DFT results

Q: What does HSE06 give for In₄PAs₃ [#166]?
A: The density of states within about 0.4 eV of the Fermi level is 0.405 states/eV per atom.

Q: What does r²SCAN give for the point defect Ag_In (site 1 of 2) in CrAu₁₂In₃ [#123] (sublattice concentration 1/6)?
A: The density of states within about 0.4 eV of the Fermi level is 0.329 states/eV per atom, the spin polarisation near the Fermi level is 1.26 %, the net spin moment of the cell is 8.892 μB and the largest spin moment on one atom is 4.027 μB.

Task: estimate the r2SCAN-L result for Pb substituting for In in Au4InBi [Cmcm] (25% Pb) (remark: doubtful).
Answer: density of states within about 0.4 eV of the Fermi level 0.335 states/eV per atom

Q: What does r²SCAN give for ScCoPdZn [#216]?
A: The density of states within about 0.4 eV of the Fermi level is 0.462 states/eV per atom.

Task: estimate the HSE06 result for the point defect Ti_Cr (14-fold site) in chromium [#223] (sublattice concentration 1/32).
Answer: density of states within about 0.4 eV of the Fermi level 0.450 states/eV per atom

Task: estimate the BEEF-vdW result for FeNiAs [#157] (remark: not the ground state).
Answer: density of states within about 0.4 eV of the Fermi level 0.864 states/eV per atom, spin polarisation near the Fermi level -38.59 % and largest spin moment on one atom 2.326 μB

Q: What does HSE06 give for IrRu₈ [#139]?
A: The density of states within about 0.4 eV of the Fermi level is 0.814 states/eV per atom.

Task: estimate the r2SCAN+D3(BJ)-ATM result for Be₃Nb [#166].
Answer: density of states within about 0.4 eV of the Fermi level 0.282 states/eV per atom

Task: estimate the r²SCAN result for NbCo3NiAg [R3m].
Answer: density of states within about 0.4 eV of the Fermi level 0.807 states/eV per atom, spin polarisation near the Fermi level -36.36 % and largest spin moment on one atom 1.659 μB

Task: estimate the r2SCAN+rVV10 result for a neutral P vacancy (site 2 of 2) in Sc8P3S4 [C2/m] (30-atom cell).
Answer: density of states within about 0.4 eV of the Fermi level 0.450 states/eV per atom

Task: estimate the SG4 result for the point defect In_Sn in Cu₂Sn [#129] (sublattice concentration 1/8).
Answer: density of states within about 0.4 eV of the Fermi level 0.321 states/eV per atom

Task: estimate the HSEsol result for Au substituting for Zn in BaSrPd2Zn2 [P-3m1] (1 in 8) (remark: doubtful).
Answer: density of states within about 0.4 eV of the Fermi level 0.324 states/eV per atom

Task: estimate the HSE06 result for the point defect Bi_Ti⁰ in Ti₆InBi [#200] (supercell of 32 atoms).
Answer: density of states within about 0.4 eV of the Fermi level 0.928 states/eV per atom

Q: What does PBEsol give for Ag₁₂CuAu [#65]?
A: The density of states within about 0.4 eV of the Fermi level is 0.264 states/eV per atom and the energy of mixing from Ag6Cu and Ag6Au in the I4/mmm structure is -1.001 meV/atom.

Task: estimate the r²SCAN result for the point defect Pt_Pd in Ca₃PdAg₂ [#123] (sublattice concentration 1/4).
Answer: density of states within about 0.4 eV of the Fermi level 0.538 states/eV per atom

Q: What does HSEsol give for Nb₂Cr₃Al [#166]?
A: The density of states within about 0.4 eV of the Fermi level is 0.411 states/eV per atom.

Q: What does HSE06 give for the point defect Hg_Ga in Zr₆GaBi [#200] (sublattice concentration 1/4)?
A: The density of states within about 0.4 eV of the Fermi level is 0.903 states/eV per atom.

Task: estimate the MS1 result for Ta₄GaTe₄S₄ [#216].
Answer: density of states within about 0.4 eV of the Fermi level 0.610 states/eV per atom

Q: What does r²SCAN give for the point defect Pb_In in Pt₇In [#225] (sublattice concentration 1/4)?
A: The density of states within about 0.4 eV of the Fermi level is 0.981 states/eV per atom.

Q: What does HSE12s give for VRh₆Al [#123]?
A: The density of states within about 0.4 eV of the Fermi level is 0.488 states/eV per atom.

Q: What does PBEsol give for the point defect Pb_Bi in U₃Bi₄ [#220] (6.25% Pb-doped)?
A: The density of states within about 0.4 eV of the Fermi level is 2.803 states/eV per atom, the spin polarisation near the Fermi level is 79.67 %, the net spin moment of the cell is 25.87 μB and the largest spin moment on one atom is 2.054 μB.

Task: estimate the LDA result for Cd substituting for Al (3-fold site) in NiAl3 [Pnma] (1 in 24).
Answer: density of states within about 0.4 eV of the Fermi level 0.302 states/eV per atom

Q: What does PBEsol give for the point defect V_Fe⁰ in Mg₂FeO₄ [#141] (supercell of 28 atoms)?
A: The density of states within about 0.4 eV of the Fermi level is 0.348 states/eV per atom, the spin polarisation near the Fermi level is 50.84 %, the net spin moment of the cell is 7.923 μB and the largest spin moment on one atom is 2.990 μB.

Task: estimate the GAM result for Ta₂Fe₆B [#225].
Answer: density of states within about 0.4 eV of the Fermi level 0.950 states/eV per atom, spin polarisation near the Fermi level -78.19 % and largest spin moment on one atom 1.389 μB

Q: What does LAK give for the point defect Ti_W (site 3 of 5) in W₅GeSi₉ [#107] (10% Ti-doped)?
A: The density of states within about 0.4 eV of the Fermi level is 0.179 states/eV per atom.

Q: What does HISS give for the point defect Sn_Al (next to 6 Al and 6 Cu) in Cu₃Al₄ [#166] (2.78% Sn-doped)?
A: The density of states within about 0.4 eV of the Fermi level is 0.249 states/eV per atom.

Q: What does r²SCAN give for the point defect Co_Mg in MgNi₂AuN [#123] (sublattice concentration 1/6)?
A: The density of states within about 0.4 eV of the Fermi level is 0.594 states/eV per atom, the spin polarisation near the Fermi level is -7.81 %, the net spin moment of the cell is 2.41 μB and the largest spin moment on one atom is 1.676 μB.

Q: What does r2SCAN+D3(BJ)-ATM give for Ca₂Sc₃Se₆ [#12]?
A: The density of states within about 0.4 eV of the Fermi level is 0.345 states/eV per atom.

Task: estimate the PBEsol result for the point defect Zr_Hf (site 1 of 3) in ScHf₅C₆ [#12] (sublattice concentration 1/20).
Answer: density of states within about 0.4 eV of the Fermi level 0.223 states/eV per atom

Q: What does SOGGA give for the point defect N_C (site 1 of 3) in Ge₇Si₄C₃ [#8] (sublattice concentration 1/9)?
A: The density of states within about 0.4 eV of the Fermi level is 0.120 states/eV per atom.

Q: What does mBEEF give for the point defect Cl_P in Y₆SbP₂Se₃ [#2] (sublattice concentration 1/6)?
A: The density of states within about 0.4 eV of the Fermi level is 0.349 states/eV per atom.

Task: estimate the PBEsol result for Zr5O8 [R-3m].
Answer: density of states within about 0.4 eV of the Fermi level 0.229 states/eV per atom